Simulation summary

Task: estimate the r2SCAN+rVV10 result for the etch step *AlCl2 + HCl(g) → *AlCl2-Cl + H (on 1 N), where Cl is shared with Al (HCl splitting its H-Cl bond; once the site has reacted with 2 HCl) on clean AlN(10-10) (0.93 nm² surface cell) (remark: the molecule first splits at other atoms; the reference surface relaxed to a lower form; the saddle covers only a later part of the step; the site starts with other ligands than the equation's).
Answer: Al-Cl distance at the transition state (a bond that the reaction forms) 2.49 Å and chlorine–hydrogen separation in the transition state for the bond that breaks 2.98 Å